compound	system	functional	remark	result
S substituting for Cu at the coincidence interface of Al-terminated θ-CuAl2(001) with Ti(0001)	most stable site, one solute atom per 1.08 nm², matched at 3:15 surface cells, rotated by 15°, Ti strained by 0.1% and -3.6%	DFT (r2SCAN)	an idealized interface, with no sites tried inside the Ti; the partner has distorted; the host has moments that may be an artifact; the interface was relaxed in a higher electronic state	solute-to-nearest-Ti distance for the S solute 2.36 Å; solute-to-nearest-Al distance for the S solute 2.52 Å; solute-to-nearest-Cu distance for the S solute 3.21 Å; local magnetic moment of the S solute from Hirshfeld analysis 0.00 μB; S solute Voronoi volume 16.2 Å3
sulfur substituted for titanium at the (131) twin boundary in C54-structured TiSi2	most stable site, one solute atom per 0.73 nm², with a the shortest axis and c the longest	DFT (r2SCAN)	-	solute-to-nearest-Ti distance for the S solute 2.36 Å; solute-to-nearest-Si distance for the S solute 2.38 Å; net Bader charge of the S solute -1.19 e; S solute Voronoi volume 14.1 Å3
S replacing Si at the coincidence heterointerface of the tetragonal polymorph of WSi2, (110) face, and the Ti-terminated (111) face of TiN	ground-state solute site, one solute per 0.71 nm² of interface, lattice-matched at 4:9 surface cells with a 0.2° twist, TiN strained by 1.2% and 0.4%	DFT (r2SCAN)	an idealized interface, with no sites tried inside the TiN	solute-to-nearest-Ti distance for the S solute 2.37 Å; solute-to-nearest-W distance for the S solute 2.48 Å; solute-to-nearest-Si distance for the S solute 2.61 Å; net Bader charge of the S solute -1.08 e; local magnetic moment of the S solute from Hirshfeld analysis 0.00 μB; S solute Voronoi volume 13.4 Å3
S substituting for Si at the coincidence interface of C54 TiSi2(001) with Ta-terminated WC-type TaN(0001)	most stable site, one solute atom per 1.38 nm², matched at 7:19 surface cells, rotated by 4.2°, TaN strained by -1.2% and -1.8%, with a the shortest axis and c the longest	DFT (r2SCAN)	an idealized interface, with no sites tried inside the TaN; the host has moments that may be an artifact	solute-to-nearest-Ti distance for the S solute 2.42 Å; solute-to-nearest-Si distance for the S solute 2.47 Å; solute-to-nearest-Ta distance for the S solute 2.49 Å; net Bader charge of the S solute -1.32 e; S solute Voronoi volume 14.3 Å3
S replacing Si at the coincidence heterointerface of the tetragonal polymorph of MoSi2, (110) face, and the Ti-terminated (111) face of TiN	ground-state solute site, one solute per 0.71 nm² of interface, lattice-matched at 4:9 surface cells with a 0.1° twist, TiN strained by 0.9% and 0.6%	DFT (r2SCAN)	an idealized interface, with no sites tried inside the TiN	solute-to-nearest-Ti distance for the S solute 2.36 Å; solute-to-nearest-Mo distance for the S solute 2.46 Å; solute-to-nearest-Si distance for the S solute 2.61 Å; net Bader charge of the S solute -1.06 e; local magnetic moment of the S solute from Hirshfeld analysis 0.00 μB; S solute Voronoi volume 13.3 Å3